DFT results

| crystal | symmetry | case | method | remark | mean in-plane stress σ_∥ (positive = tensile) [GPa] |
|---|---|---|---|---|---|
| Te11Se | C2 | +1% biaxial strain in the (001) plane | PBEsol | - | 0.644 |
| Co2PtPd | No. 99 | -3.6% biaxial strain parallel to (110) | EAM (force field) | - | -8.520 |
| Au3Ag3Sn2 | No. 38 | -1.2% biaxial strain parallel to (001) | PBE | - | -1.088 |
| LaSb2 | Cmce | -2.4% biaxial strain in the (001) plane | PBEsol | - | -2.846 |
| SiGeC14 | No. 44 | +1.5% biaxial strain parallel to (100) | PBE | - | 11.45 |
| NiCu | No. 141 | +1.5% biaxial strain parallel to (001) | PBE | doubtful | 1.871 |
| Si5Ge2Sn3 | No. 160 | -4.5% equibiaxial strain in (0001), other strain components zero | PBEsol | - | -7.853 |
| Ge2Ga2Te5 | No. 164 | +1% biaxial strain parallel to (0001) | rev-vdW-DF2 | - | 0.689 |
| Ge2SiN4 | No. 9 | -1.5% biaxial strain parallel to (001) | PBEsol | - | -7.068 |
| Fe2CoNi | No. 123 | +0.5% biaxial strain parallel to (001) | PW91 | doubtful | 0.044 |
| Mo2SeTe3 | No. 187 | -2% biaxial strain parallel to (0001) | rev-vdW-DF2 | - | -3.544 |
| C14 HfAl2 | - | +3% biaxial strain parallel to (0001) | r2SCAN | - | 7.557 |